Calculated properties

We ran HSE06 on a Zr-on-Al substitution complexed with a Zr-on-Al substitution (Zr<sub>Al</sub>–Zr<sub>Al</sub>) in wurtzite AlN (charge -1, spin 1/2, about Cs symmetry, nucleus: Al with 4 N at 1.83 to 1.90 Å, 3.25 Å from the atom with the most spin, mean of 2 alike) and found that its ²⁷Al quadrupolar coupling constant is -3.35 MHz, its quadrupolar asymmetry parameter η<sub>Q</sub> is 0.72, its local spin population from Voronoi analysis is 0.005 electrons, its spin-up minus spin-down s occupation in the atom's PAW sphere is 0.002 electrons, its integrated p spin density inside the atomic PAW sphere is 0.002 electrons and its atomic d spin population ρ<sub>d</sub> (PAW sphere) is 0.001 electrons.